We ran transition-state theory on r2SCAN+rVV10 on the reaction Ru(tmm)(CO)3 → Ru(tmm)(CO)2* + CO (Ru(tmm)(CO)3 = tricarbonyl(trimethylenemethane)ruthenium) at a full inhibitor layer of 3-hexyne (bound by hexyne + H* → C6H11*; 2.8 per nm²), less one molecule per cell, on native copper oxide modeled as Cu2O(100) with 5.6 bridging OH nm⁻² (1.43 nm² periodic slab, gas held at 10 Pa) (remark: not checked against measurements; with estimated vibrations) and found that its log10 of the rate coefficient for desorption of the gaseous product in s⁻¹ at 250 °C is 9.4 and its log10 of the reaction probability per surface collision at 250 °C is -15.2.
We ran PBEsol + Landauer transport on Mn substituting for Ti at the (011) twin boundary in C54 TiSi2 (solute loading 3.53 atoms nm⁻², a the shortest axis, c the longest) (remark: the same calculation in r2SCAN missed its lab check on pure metals' clean boundaries; the solute hardly binds there; the solute's site lies off the boundary plane; what a magnetic solute adds depends strongly on the functional; the functionals differ on the solute's moment; may not be converged; its magnetic state is unsure) and found that its ΔRA relative to the clean boundary is 1.37 fΩ m², its area-normalized resistance is 2.15 fΩ m², its average reflection probability R is 56.8 % and its areal Landauer conductance is 0.2638 ×10¹⁵ S/m².
We ran PBE0-D3(BJ)/SMD//B3LYP-D4 on the Si-C bond-breaking step in wet etching of low-k OSG (modeled by the Si(OH)3-CH3 cluster) by aqueous F⁻ (3 extra explicit H2O, [etchant] = 1 M, associative pathway) (remark: this method missed its lab check) and found that its activation free energy at 25 °C (largest rise from the reactants or any earlier minimum) is 156.2 kJ/mol and its log10 of the Eyring rate constant per bond (s⁻¹) at 25 °C and 1 M etchant is -14.6.
When a freestanding anatase (I41/amd) TiO2 (112) slab with 6 cation layers (HCl uptake: 1 per 29 Å² per face) is calculated with r2SCAN+rVV10 (remark: not checked against measurements; sensitive to the arrangement of H; the k-mesh can miss a band edge), the EA (bulk band edge, mean of both faces) is 6.17 eV.
When the reaction [C4H7O]* + Mo(PhEt)2 → [C4H7O]Mo(PhEt)* + PhEt (Mo(PhEt)2 = bis(ethylbenzene)molybdenum) at a full inhibitor layer of butanal (bound by butanal → C4H7O* + ½ H2; 5.6 per nm²), less one molecule per cell, on clean TiN(100) (1.78 nm² periodic slab, gas held at 10 Pa) is calculated with transition-state theory on optB88-vdW//r2SCAN+rVV10 (remark: not checked against measurements; from a constrained structure, not a true saddle; the true top may be higher; with estimated vibrations), the log10(net TOF / s⁻¹) at 150 °C, without competing reactions is -11.9, the log10(net TOF / s⁻¹) at 250 °C, without competing reactions is -9.4 and the log10(net TOF / s⁻¹) at 350 °C, without competing reactions is -7.7.
When the gas-phase dissociative ionization e⁻ + AsPhCl2 → AsPhCl + Cl⁺ + 2 e⁻ is calculated with B2GP-PLYP-D3(BJ)//ωB97X-D3(BJ) (remark: not checked against measurements), the thermodynamic threshold (T = 0 K) is 16.09 eV.
When the N_O defect in a-In-Zn-O (In/Zn = 5/1) (at an O position whose bonds measured 1.97 and 2.01 Å to Zn and 2.16 and 2.18 Å to In before the defect was created) is calculated with DD-PBE0 (remark: a learned potential made the glass; not checked against measurements, and a related check on crystals missed; one site in one model), the ΔE_rxn of O vacancy filling (½N2 reference, charge 0 → -1, EF = EC, negative when favored) is 0.11 eV and the ΔE_rxn of O vacancy filling (½N2 reference, charge +2 → -1, EF = EC, negative when favored) is 0.83 eV.
We ran ωB97M-V//PBE0-D3(BJ) on the gas-phase reaction AlCl2(NHEt) → AlHCl2 + HN=CHMe (remark: not checked against measurements) and found that its reaction enthalpy at 298 K is 178.9 kJ/mol, its Gibbs energy change on reaction at 298 K and 1 bar is 131 kJ/mol, its Gibbs energy change on reaction at 500 K and 1 bar is 97 kJ/mol and its Gibbs energy change on reaction at 700 K and 1 bar is 63 kJ/mol.